When CoB [Cmcm] is calculated with PET-OMat-S (machine-learned potential) (remark: without LO-TO splitting), the highest-frequency Γ mode without LO–TO splitting is 679 cm⁻¹.

We ran DFT-PBEsol on HfWZr₂C₄ [Pmmm] and found that its Θ_D (elastic) is 633.7 K.

When ordered SiTe₁.₅S₀.₅ [C2] is calculated with PET-MAD-S 1.6 (machine-learned potential), the mean phonon thermal conductivity κ_ph at a temperature of 300 K is 3.678 W m⁻¹ K⁻¹ and the average κ_L at 300 K (isotopically pure) is 3.784 W m⁻¹ K⁻¹.

When Ba₂CdWO₆ [I4/m] is calculated with DFT (LDA), the mean atomic volume is 14.0 Å³/atom.

When ordered Sn₀.₆Si₀.₄ [R3̄m] is calculated with DFT (LDA), the mean atomic volume is 27.2 Å³/atom.

We ran DFT-HSE06 on Lu3AgO6 [P-1] and found that its ΔE_f is -2.73 eV per atom.

We ran MS-PBEl on GaAl₂PAs₂ [Imm2] and found that its computed band gap E_g is 1.77 eV.

When unstrained AuSn (B8_1, P63/mmc) is measured, the band gap is 0 eV (a metal, no gap). When delta-AuSn ((0001) in-plane biaxial strain of +2.4%) is calculated with DFT-HSE06, the computed band gap E_g is 0.00 eV.

When NiCuAl [Cmcm] (+2.4% biaxial (010) strain at constant perpendicular cell length) is calculated with DFT-PBEsol, the softest optical mode frequency at q = 0 (negative if unstable) is 83.74 cm⁻¹.

When YSc₂Rh₃Ni₆ [C2/m] is calculated with PET-OMat-S (machine-learned potential), the mean atomic volume is 14.1 Å³/atom.

We ran DFT-PBEsol on B5N4Sb [I-4] and found that its softest optical mode frequency at q = 0 (negative if unstable) is 296.6 cm⁻¹, its mean high-frequency relative permittivity is 7.295, its mean phonon thermal conductivity κ_ph at a temperature of 300 K is 19.71 W m⁻¹ K⁻¹, its lattice contribution to the thermal conductivity normal to the c axis at 300 K is 18.14 W m⁻¹ K⁻¹, its κ_ph ∥ c at 300 K is 22.86 W m⁻¹ K⁻¹ and its average κ_L at 300 K (isotopically pure) is 20.36 W m⁻¹ K⁻¹.

We ran DFT-PBEsol on L12 Pd₃Sn and found that its K_0 is 180 GPa.

When AgCuHgSnS₄ [I4̄] is calculated with DFT-r2SCAN, the softest optical mode frequency at q = 0 (negative if unstable) is 32.26 cm⁻¹.

We ran DFT-r2SCAN on MoAs [P4/nmm] (at the lattice parameters of MoSi) and found that its softest optical mode frequency at q = 0 (negative if unstable) is 167.0 cm⁻¹, its phonon contribution to the basal-plane electrical resistivity at 300 K is 10.09 micro-ohm cm, its phonon contribution to the c-axis resistivity at 300 K is 14.68 micro-ohm cm, its electron-phonon mass enhancement parameter λ is 0.399 and its conduction-electron mean free path at 300 K is 8.383 nm.

When CuZn₂GaTe₄ [I4̄2m] (+1.6% biaxial (100) strain at constant perpendicular cell length) is calculated with Hartree-Fock, the computed minimum direct band gap is 7.250 eV.

When Ni5CuAl4 [P4/mmm] is calculated with PET-OMat-S (machine-learned potential), the softest optical mode frequency at q = 0 (negative if unstable) is 92.50 cm⁻¹.

We ran BEEF-vdW on PbSnSe₂ [P4/mmm] ((001) in-plane biaxial strain of +1.6%) and found that its mean atomic volume is 30.8 Å³/atom.

When IrRh₂Ga₃ [P4/mmm] is calculated with PET-OMat-S (machine-learned potential), the mean atomic volume is 14.1 Å³/atom.

We ran DFT-r2SCAN on Ba₄H₄At₃Cl [I4mm] and found that its unit cell dimension a is 6.614 angstrom, its c-axis lattice parameter is 16.44 angstrom, its ρ is 5.628 g/cm³ and its mean distance to the closest neighbouring atom is 2.959 angstrom.

When WMo₂Se₂Te₄ [P3m1] ((0001) in-plane biaxial strain of -2%) is calculated with optB88-vdW, the mean atomic volume is 25.0 Å³/atom.

When NbNi₂Al₃ [P4/mmm] is calculated with DFT-HSE06, the average DOS within approximately ±0.2 eV of the Fermi level is 0.282 states/eV per atom.

We ran r2SCAN+SOC on Sr₂BiSbO₆ [R3̄] (P = 2 GPa) and found that its computed minimum direct band gap is 3.178 eV.

When Sr₂YS₃ [P3̄m1] is calculated with DFT-PBEsol, the room-temperature resistivity is 33.8 micro-ohm cm.

When chalcopyrite ZnSiP2 [I-42d] (+1% biaxial strain in the (100) plane) is calculated with DFT-r2SCAN, the strain energy is 1.668 meV atom⁻¹ and the direction-averaged in-plane stress σ_ip (positive for tension) is 1.573 GPa.